At the r2SCAN+rVV10 level, tetragonal Y2BiO2 (I4/mmm, #139) shows a volume of 19.9 Å³/atom.
According to DFT-r2SCAN, tetragonal LaPd2B2C (I4/mmm, #139) has a magnetic moment of 0.00 μB/atom.
According to DFT-r2SCAN, MgCo2P2 (I4/mmm) (remark: the magnetic order is undecided) has a magnetic moment of 0.00 μB/atom.
At the r2SCAN, for the best-conducting or the mean polarisation level, hexagonal YRh6Ge4 (P-6m2, #187) shows an energy of the lowest plasmon for the best-conducting or the mean polarisation of 19.83 eV.
At the DFT-r2SCAN level, orthorhombic SrIrGe2 (Cmcm, #63) shows a formation energy of -0.66 eV/atom.
At the the Wannier-Mott model (on r2SCAN's masses and permittivity) level, rhombohedral ScRhO3 (R3c, #161) shows a binding energy of the exciton by the Wannier-Mott model of 0.325 eV and a radius of the exciton by the Wannier-Mott model of 2.6 Å.
According to PBEsol, of the electrons alone, at long wavelengths, monoclinic Na3LiBe2F8 (C2/c, #15) has a refractive index of 1.385 and a birefringence of 0.001.
According to DFT-r2SCAN, cubic potassium hexafluoroaluminate has a density of 2.75 g/cm³, an energy above competing phases of 18 meV/atom and a cohesive energy of 4.56 eV/atom.